DFT results

r2SCAN gives HfFeSi3 (Amm2) a formation energy of -0.35 eV per atom.
r²SCAN+rVV10 predicts that GaNbO5Sb (C2/c) has a formation energy of -2.21 eV per atom.
r2SCAN predicts that AlNO4 (F-43m) has a formation energy of -1.23 eV per atom.
r²SCAN+rVV10 gives Mg2Sc2Se5 (P-3m1) a formation energy of -1.53 eV per atom.
r2SCAN predicts that Ba3Sb2P4 (P21) has a formation energy of -0.90 eV per atom.
r2SCAN gives CaGe2Ru (Cmcm) (no spin) a formation energy of -0.52 eV per atom.
Measurements on CMo (phase not stated) find a formation enthalpy of -2 kcal/mol (298 K). r2SCAN predicts that cubic CMo has a formation energy of 0.16 eV per atom.
HSE06+D3 predicts that GeH2MgO4 (P21) has a formation energy of -1.82 eV per atom.
r²SCAN+rVV10 gives Sb4Ta3 (I4/mmm) a formation energy of 0.01 eV per atom.
r2SCAN predicts that NbO4Sc (I41md) has a formation energy of -3.32 eV per atom.
r2SCAN gives ZnHfF6 (R-3) (no spin) a formation energy of -3.51 eV per atom.
r²SCAN+U predicts that Mn2Rh2S5 (Pca21) has a formation energy of -0.81 eV per atom.
r2SCAN gives Li2TaO3 (Pc) a formation energy of -2.65 eV per atom.
r2SCAN gives BCo2Pd6 (Fm-3m) a formation energy of -0.08 eV per atom.
r²SCAN+rVV10 gives CP2Sr2Y2 (I4/mmm) a formation energy of -1.09 eV per atom.
r2SCAN gives In3Mo8O8 (P63/m) a formation energy of -1.28 eV per atom.